DFT results

| formula | space group | system | method | remark | result |
|---|---|---|---|---|---|
| HfFe₂Al | Fm3̄m | - | rVV10 | - | net spin moment 0.23 μB/atom |
| Fe₃Pt₁₂Al | P4/mmm | (001)-plane biaxial strain: +2.25% | HSE06 | - | electronic density of states near the Fermi level (within about 0.4 eV) 0.414 states/eV per atom; spin polarization P close to the Fermi level -9.72 %; maximum spin magnetic moment on a single atom 3.903 Bohr magnetons |
| ordered CdS₀.₂₅Se₀.₇₅ | Cmmm | - | r2SCAN | - | volume 22.4 Å³ per atom |
| ordered GaTe₀.₅Se₀.₅ | P6₃mc | - | LDA | - | second-order elastic constant C33 36.96 GPa; second-order elastic constant C44 9.92 GPa; νH 0.250; hole effective mass (harmonic mean over directions) 0.234 mₑ |
| Ag₃AuIn₈ | P422 | - | HSE12 | - | computed band gap 0.00 eV |
| Mo₂NbSnS₈ | Amm2 | -1.6% strain applied along the [001] axis | GFN1-xTB (tight binding) | - | electronic density of states near the Fermi level (within about 0.4 eV) 0.553 states/eV per atom |
| CrPd5Cu2 | I4/mmm | on the lattice of CrNi5Cu2 | BEEF-vdW | - | electronic density of states near the Fermi level (within about 0.2 eV) 0.671 states/eV per atom; spin polarization P close to the Fermi level 36.61 %; maximum spin magnetic moment on a single atom 2.342 Bohr magnetons |
| ScCo₂TaO₆ | R3 | - | PBEsol | doubtful: the cells may be in different spin or electronic states, so their differences needn't come from the stated change | net spin moment 0.20 μB/atom |